- Ca3La4O9 in R3: r²SCAN electron effective mass 0.76 m₀
- Sc₆C₂PS₃ in C2/m, no. 12: r²SCAN incompressibility 119 GPa
- BaAlSbS₄ in P2₁/m, no. 11: r2SCAN+rVV10 hole effective mass mh* at 2° to the [101] axis 1.1 m₀, hole eff. mass (b direction) 2.4 m₀, hole effective mass mh* at 9° to the [101̄] axis 5.6 m₀
- ZrPd₅As in P4/mmm, no. 123: r²SCAN Zr 4d projected DOS at the Fermi level (states/eV per Zr atom) 0.39, Pd 4d projected DOS at the Fermi level (states/eV per Pd atom) 0.22, As 4s projected DOS at the Fermi level (states/eV per As atom) 0.12, As 4p projected DOS at the Fermi level (states/eV per As atom) 0.52
- Zr2AuIn in Pmmm: r²SCAN n(In 5p) per atom summed over filled states 2.4, centroid of the occupied In 5p PDOS (EF = 0) -2.78 eV
- Ba₂P₂O₇ in P1, no. 1: r2SCAN shifted to the HSE06 gap static refractive index n(0) 1.67, electronic dielectric constant 2.77, n at 589 nm 1.68, birefringence in the long-wavelength limit 0.038, 589 nm birefringence 0.040, Abbe number 71
- Ca₃YPt₄ in I4/mmm, no. 139: r²SCAN (remark: metallic, and in good metals electrons carry most of the heat) B/G ratio 2.40, longitudinal wave velocity 3.66 km s⁻¹, transverse speed of sound 1.89 km s⁻¹, average elastic wave velocity vm 2.12 km s⁻¹, Debye temperature (ΘD) 229 K, minimum lattice thermal conductivity 0.55 W m-1 K-1
- CoTiWO6 in P-31c: r2SCAN+U mean atomic spin moment of cobalt including its induced spin density 3 μB